compound  symmetry  theory  energy of formation [eV/atom]
Cs2ScInI4Br2  P-1  PBEsol  -1.5
Ir2NiAu2  R-3m  PBEsol  0.2
tetragonal Mo3Ta2Ti  P4/mmm  optB86b-vdW  -0.1
orthorhombic Pt2WNb  Pmmm  SevenNet-0 (machine-learned potential)  -0.5